DFT results

(100) CaAlSiN3 surface (Cc) | r²SCAN (remark: may be polar) | surface energy: 2.06 J/m2
PtO (P42/mmc), (211) surface | r²SCAN+rVV10 | surface energy: 1.47 J/m2
(001) MnTi2S6 surface (C2/m) | r²SCAN | surface energy: 0.04 J/m2
(110) TlUO3 surface (Pm-3m) | r²SCAN | surface energy: 0.90 J/m2
(10-10) Sc2Mn3Cu9As7 surface (P-6) | r²SCAN | surface energy: 0.93 J/m2
(11-1) Al3BN4 surface (Cm) | r²SCAN | surface energy: 1.91 J/m2
(010) CuPS surface (Pbcn) | r²SCAN | surface energy: 0.46 J/m2
(110) Sr2Bi surface (I4/mmm) | r²SCAN+rVV10 (remark: perhaps lowered by a distortion) | surface energy: 0.54 J/m2
(010) Cs2WS4 surface (Pnma) | r²SCAN+rVV10 | surface energy: 0.25 J/m2
Sc3MgCo8 (R3m), (02-21) surface | r²SCAN | surface energy: 2.14 J/m2
(11-21) Ni2Ga surface (P6_3/mmc), nonmagnetic calculation | r²SCAN | surface energy: 2.03 J/m2
(11-21) Nd2Mn3Cu9As7 surface (P-6) | r²SCAN | surface energy: 0.94 J/m2
(102) AgAlTeSe surface (I2_12_12_1) | r²SCAN | surface energy: 0.38 J/m2
(211) MgFeCrO4 surface (Imma) | r²SCAN+U (remark: may be polar) | surface energy: 1.70 J/m2
(130) Ni5O4(AsO4)2 surface (C2/m) | r²SCAN | surface energy: 1.22 J/m2
CdBeO2 (I-42d), (101) surface | r²SCAN | surface energy: 1.35 J/m2
Hf7ZrO16 (P1), (100) surface | r²SCAN | surface energy: 1.45 J/m2
(0001) Mn3Si2Se6 surface (P-31c) | r²SCAN | surface energy: 0.34 J/m2
(10-17) LiYS2 surface (R-3m) | r²SCAN+rVV10 | surface energy: 0.64 J/m2
(210) cubic Li3Bi surface (Fm-3m) | r²SCAN (remark: perhaps lowered by a distortion) | surface energy: 0.59 J/m2
(001) MoRu2 surface (Cmcm) | r²SCAN | surface energy: 2.45 J/m2
(11-1) In2GeI8 surface (C2/m) | r²SCAN+rVV10 | surface energy: 0.23 J/m2
(10-10) Ti4AlC3 surface (P6_3/mmc) | r²SCAN | surface energy: 2.15 J/m2
(211) Sr5Cr3F19 surface (P1) | r²SCAN (remark: may be polar) | surface energy: 0.59 J/m2